Crystal; Symmetry; Theory; Calculated band gap E_g [eV]
Cs3BrI2; P4/mmm; PBEsol; 3.79